Calculated properties

crystal & space group & case & theory & remark & result \\
\hline
melt-quenched amorphous InGaZnO$_4$ (quench rate 3 K/ps) & - & metal atom (of those within 4 Å) whose 1s level changes most at interstitial H (charge +1) & r2SCAN ΔSCF & not checked against measurements; a learned potential made the glass; without the cell's charged background, about 0.2 eV higher per unit of positive charge; some sites include a lasting rearrangement of the glass & core-level Ga 2p binding-energy shift (relative to its element's mean in the defect-free film, mean over 8 sites where that is Ga) 0.02 eV; core-level Ga 2p binding-energy shift (relative to its element's mean in the defect-free film, lowest of 8 sites where that is Ga) -0.57 eV; core-level Ga 2p binding-energy shift (relative to its element's mean in the defect-free film, highest of 8 sites where that is Ga) 0.49 eV; core-level In 3d binding-energy shift (relative to its element's mean in the defect-free film, mean over 18 sites where that is In) 0.20 eV; core-level In 3d binding-energy shift (relative to its element's mean in the defect-free film, lowest of 18 sites where that is In) -0.16 eV; core-level In 3d binding-energy shift (relative to its element's mean in the defect-free film, highest of 18 sites where that is In) 0.62 eV \\
clean Si$_{0.5}$Ge$_{0.5}$(100) with the p(2×2) buckled-dimer reconstruction & - & one impact of a neutral 50 eV Ar atom, θ = 0° from the surface normal, impact parameter b = 0.68 Å (Ge, depth 4.4 Å) and 1.25 Å (Si, depth 5.8 Å), T$_{slab}$ = 0 K, depth = 0 at the topmost host atom, negative above & r2SCAN molecular dynamics & one trajectory, not a mean & gain in potential energy (at 26.4 fs) 6.32 eV; gain in potential energy (at 31 fs) 10.65 eV; gain in potential energy (at 38.5 fs) 32.65 eV; gain in potential energy (at 75.8 fs) 16.42 eV; gain in potential energy (at 206.8 fs) 20.39 eV; gain in potential energy (at 332.8 fs) 20.22 eV \\
polar orthorhombic (Pca21) Hf$_{0.5}$Zr$_{0.5}$O$_2$ with Gd on 12.5% of the cation sites and compensating vacancies on 3.12% of the O sites & - & (111) film, 0% biaxial strain, one Hf$_{14}$Zr$_{14}$Gd$_4$O$_{62}$ SQS, lowest-barrier unconstrained switching path found, 32 f.u. & r2SCAN+rVV10 & not checked against measurements & switching barrier 60.8 meV per formula unit \\
interstitial K in amorphous Y$_2$O$_3$ & - & net charge +1, mean of the cells & r²SCAN & a learned potential made the glass & strain energy of the glass (at the start of migration) -1.67 eV \\
the reaction HCOOH* → HCOO* + H* on Mo(110) precovered with 5.3 I per nm² & - & 1.12 nm² cell & rev-vdW-DF2 & the layer rearranges into a higher form than its reference, and a lower one may exist & O-H distance in the transition state (breaking bond) 1.27 Å; magnitude of the transition state's imaginary frequency (rigid slab) 1177 cm-1; net Bader charge on the adsorbate in the transition state -0.49 e; zero-point correction to the forward barrier -0.16 eV \\
dissociation of adsorbed CH$_3$OH into adsorbed CH$_2$OH and H on CO-precovered Ir(111) (3.9 CO per nm²) & - & 1.03 nm² of surface per periodic cell & RPBE//rev-vdW-DF2 & not checked against measurements & reaction energy (each species adsorbed separately) 0.19 eV \\
Cr-doped (11$\bar{2}$1)[1$\bar{1}$00] symmetric tilt GB in hcp Ru & - & one solute per 0.84 nm² of GB, occupying the most loosely packed Ru site & r²SCAN & this method missed its lab check & segregation energy from a substitutional site in bulk Ru (negative if bound) -0.24 eV \\
Al(CH$_3$CH(CH$_2$)CH$_3$)2Cl on Al-terminated NiAl(100) & - & - & optB88-vdW//rev-vdW-DF2 & the same calculation in rev-vdW-DF2 missed its lab check on binding energies & harmonic free energy of adsorption at 10 Pa (200 °C) -1.02 eV; harmonic free energy of adsorption at 10 Pa (300 °C) -0.72 eV; harmonic free energy of adsorption at 10 Pa (400 °C) -0.43 eV \\
amorphous Al2O3 with 7.2 OH per nm² & - & C atom (in a molecule with no bond to the surface; bonded to 2 H, C and Ru; one of 2 alike) of intact adsorbed (2,4-dimethylpentadienyl)(ethylcyclopentadienyl)ruthenium, coverage 0.90 per nm² & r2SCAN on r2SCAN+rVV10 geometries & one small patch, and a learned potential made the glass; the surface is metastable, as it has a lower form & Bader charge of C (ground state) -0.04 e; Bader charge of C (with the core hole, counting its charge) -1.19 e; adsorbate's gain of Bader electrons with the core hole (which overstates the charge transfer) 0.07 \\
P63mc 4H-SiC with 6.25% Be occupancy of the C sublattice (3.0×10²¹ cm⁻³) & - & periodically repeated neutral dopants, k site coordinated by 4 Si, r2SCAN lattice constants of the pristine host, site symmetry 3m, no SOC & LAK on r2SCAN geometries & not checked against measurements; another form is close in energy, and other methods may prefer it; the valence band edge is ill-defined & theoretical mean energy of the lowest minority-spin impurity band in the gap (above the valence band edge) 0.23 eV; theoretical bottom of the lowest minority-spin impurity band in the gap (above the valence band edge) -0.58 eV; theoretical top of the lowest minority-spin impurity band in the gap (above the valence band edge) 0.96 eV; filling of the lowest minority-spin impurity band in the gap 100 %; share on Be of the lowest minority-spin impurity band in the gap 26 %; share on Be's neighbors of the lowest minority-spin impurity band in the gap 35 % \\
clean Al(111) single-crystal surface & - & ordered monolayer of the carboxylic acid C13H26O2 (R-COOH → RCOO* + ½ H2, R = dodecyl), Γ = 3.63 molecules nm⁻², 1/cell & rev-vdW-DF2 & this kind of calculation missed its lab check; such tilts were far too large & tilt of the tails from the surface normal 51 degrees \\
bare monoclinic HfO2(-111) & - & surface Hf atom (bonded to 6 O, and to Cl of the adsorbate; 1.3 Å below the adsorbate-free surface's top heavy atom; one of 2 alike) beside intact adsorbed MoOCl4, coverage 0.76 per nm² & r2SCAN+rVV10 & - & shortest bond length Hf-O 2.09 Å; longest bond length Hf-O 2.21 Å; bond length Hf-Cl (to the adsorbate) 2.65 Å \\
fluorinated bixbyite Y2O3(111), with 3.1 F per nm² & - & ligand transfer F* + SiHCl(CH3)2 → Cl* + SiHF(CH3)2, which hands Cl to a top Y atom (originally bonded to 3 O and 3 F), 1.94 nm² cell & transition-state theory on rev-vdW-DF2//r2SCAN+rVV10 & r2SCAN+rVV10 missed its lab check on barriers; the reagent may bind far more strongly at the surface's O & log10 of the rate constant of crossing the barrier in s⁻¹ (from the adsorbed state, 150 °C) 0.0; log10 of the rate constant of crossing the barrier in s⁻¹ (from the adsorbed state, 250 °C) 2.3; log10 of the rate constant of crossing the barrier in s⁻¹ (from the adsorbed state, 350 °C) 3.9 \\
bare silicon (100) surface with p(2×2) buckled dimers & - & reaction SiH(NMe2)3 → SiH(NMe2)2* + NMe2* (dissociative adsorption), calculated in a cell of 1.18 square nanometers & r2SCAN+rVV10 & - & Si-Si distance at the transition state (a bond that the reaction forms) 2.84 Å; N-Si distance at the transition state (a bond that the reaction forms) 1.92 Å; Si-N distance at the transition state (a bond that the reaction breaks) 1.96 Å; lower bound on the transition state's imaginary frequency 431 cm-1 \\
β-ZrF$_4$($\bar{1}$11) surface & - & reaction Zr* + 4 F* + 3 Si(CH3)3(OCH3)(g) → Zr vacancy + ZrF(OCH3)3(g) + 3 SiF(CH3)3(g) at a top Zr atom (originally bonded to 6 F), simulation cell with a 1.80 nm² cross-section parallel to the surface & rev-vdW-DF2//r2SCAN+rVV10 & r2SCAN+rVV10 missed its lab check on which materials etch & overall reaction energy per atom removed 1.78 eV \\
three-reactant thermal ALD of tungsten on the W(110) facet, with a W(C$_6$H$_6$)$_2$ dose, then an O$_2$ dose, then a NH$_3$ dose & - & doses: 10 Pa for 2 s then 100 Pa for 10 s then 100 Pa for 10 s, with 5 s purges & a mean-field microkinetic model on RPBE//rev-vdW-DF2 (worse than guessing on published processes) & this model missed its lab check; the model has no sink for the precursor's carbon, so any that stays limits growth; saturation is unsure, as dense layers rebuild the surface; no growth of W, with solid W17O47 favoured; that may be false, as this functional puts deposition too far uphill & net W growth per cycle (200 °C) 0.00 atoms/nm²; net W growth per cycle (300 °C) 0.00 atoms/nm²; net W growth per cycle (400 °C) 0.013 atoms/nm² \\
bond cleavage in adsorbed MoOI yielding MoI* + O* on the Mo/Si termination of tetragonal MoSi$_2$(110) & - & - & rev-vdW-DF2 & this method missed its lab check; the saddle has no imaginary mode on a rigid slab & activation barrier from the adsorbed reactant 1.15 eV \\
hydroxylated h-La$_2$O$_3$(0001) (10.0 OH nm⁻²) & - & band of the O-H stretch of OH bonded to Hf and La (one mode per cell) at the reacting site after the step O-H* + O-HfCl3* → (O)2HfCl2* + HCl (earlier: HfCl4 binds at O-H and loses Cl as HCl), cell covering 1.2 square nanometres & rev-vdW-DF2 & one of several forms of this termination; the product may have lower forms & mean length of the stretching bonds 0.973 Å \\
the transition state of the gas-phase protolysis Ta(NH2)2I3 + NH3 → Ta(NH2)3I2 + HI & - & singlet path & ωB97X-D3(BJ) & - & Ta-I distance (breaking bond) 4.24 Å; Ta-I Mayer bond order (breaking bond) 0.07; H-N distance (breaking bond) 1.55 Å; H-N Mayer bond order (breaking bond) 0.21; Ta-N distance (forming bond) 2.08 Å; Ta-N Mayer bond order (forming bond) 0.91 \\
zincblende indium monophosphide & - & chromium incorporated on the indium sublattice, total spin moment of 3 μB in the 0 charge state and 4 μB in the -1 charge state & HSE06 & such barriers missed their lab check, and real ones can be far lower & Marcus capture barrier (electron capture at charge 0) 0.18 eV; Marcus capture barrier (hole capture at charge -1) 0.45 eV \\
Ti$_5$Si$_3$ (pentatitanium trisilicide) & P6$_3$/mcm, no. 193 & vacancy-mediated antimony diffusion, begun from Sb on an Ti site and an Ti vacancy, lowest pair configuration with Sb relocated to an Si site & PBEsol on r2SCAN geometries & not checked against measurements; the host rearranges differently round the pair and the lone vacancy & solute-vacancy binding energy (positive if they attract) 0.48 eV \\
polar orthorhombic (Pca21) ZrO$_2$ with Er on 6.25% of the cation sites and compensating vacancies on 1.56% of the O sites & - & biaxially strained (0%) (111) film, single Zr$_{30}$Er$_2$O$_{63}$ SQS, coherent polarization reversal by exchange of the polar and nonpolar spacer layers & r2SCAN+rVV10 & 4f levels left out & volume per cation site (at the transition state) 34.18 Å³; theoretical band gap (at the transition state) 4.03 eV \\
non-crystalline HfSiO$_4$ & - & reaction Si-O + H2S → Si-SH + H-O of one molecule with one Si-O bond, one typical bond, r(Si–O) = 1.66 Å, CN(attacked Si) = 4 O, CN(leaving O) = 1 Si + 2 Hf, θ at O = 100°, 101° relative to the bond & r2SCAN on r2SCAN+rVV10 geometries & the same calculation in r2SCAN+rVV10 missed its lab check on reaction energies; a learned potential made the glass; other bonds change too; the search is unsure in glasses with a metal & reaction energy (from the free gas and the empty glass, negative if favourable) 1.81 eV \\
dissociation of adsorbed SiH$_3$CH$_3$ into adsorbed SiH$_2$CH$_3$ and H on PF$_3$-precovered Ni/Si-terminated NiSi(111) (2.6 PF$_3$/nm²) & - & 1.16 nm² of surface per periodic cell & harmonic transition-state theory on r2SCAN+rVV10//rev-vdW-DF2 & the same calculation in rev-vdW-DF2 missed its lab check on clean surfaces' barriers; the layer rearranges into a higher form than its reference, and a lower one may exist & log10 of the backward rate constant in s⁻¹ (300 °C, per site at unit coverages) -0.7 \\